According to rev-vdW-DF2//r2SCAN+rVV10, the reaction H* + H* → H2(g) (recombinative desorption) at the two atoms of one dimer (Si-H and Si-H) on otherwise clean Si(001)-2×1, calculated in a cell of four dimers (1.18 nm² cell) (remark: r2SCAN+rVV10 missed its lab check on barriers) has an Ea of 2.32 eV and a barrier for the back reaction of the adsorbed products of 0.56 eV.

At the optB88-vdW//r2SCAN+rVV10 level, the reaction O-H* + ZrCp(NMe2)3 → O-Zr(NMe2)3* + CpH (ZrCp(NMe2)3 = (cyclopentadienyl)tris(dimethylamido)zirconium) on amorphous SiO2 with 4.1 OH per 100 Å² of surface (1.45 nm² cell) (remark: r2SCAN+rVV10 missed its lab check on barriers; a lower path may exist; one patch of a glass that a learned potential made; the saddle may be that of another motion; the slab has a lower form) shows a barrier height measured from the adsorbed state of 1.24 eV and an ETS relative to the separated reactants of -0.27 eV.

At the RPBE//r2SCAN+rVV10 level, the reaction SiH2Cl2(g) → SiH2Cl* + Cl* (dissociative adsorption; SiH2Cl goes to the Ge atom and Cl to the Si atom) at the two atoms of one dimer (bare Si and bare Ge) on hydrogen-covered Si0.5Ge0.5 (001) surface with 2×1 periodicity, apart from the reaction site, with in-plane lattice constrained to silicon (ε = −2.0%) (2.36 nm² cell) (remark: r2SCAN+rVV10 missed its lab check on barriers; a barrierless path may exist; one random arrangement of the alloy) shows a ΔE‡ (from the adsorbed state) of 0.27 eV, an ETS relative to separated reactants of 0.39 eV, an activation energy of the reverse reaction of 1.60 eV and an overall energy barrier (largest rise from any state to a later one) of 0.39 eV.

According to HSE06-D3(BJ)//r2SCAN+rVV10, the etch step (*N)2(*NH)Si(SH) + HF(g) + H2O(g) → (*N)2(*NH)SiF + H2O(g) + H2S(g) (HF replacing SH, with H2O as the proton's relay) on β-Si3N4(0001) with a mixed termination of 6.0 NH2 nm⁻² and 6.0 NH nm⁻² (1.50 nm² cell) (remark: r2SCAN+rVV10 missed its lab check on barriers; a barrierless path may exist; a higher saddle may lie on the way; a lower adsorbed state, with the proton already passed, may exist) has a barrier height ΔE‡ above the adsorbed pre-reaction complex of 1.83 eV.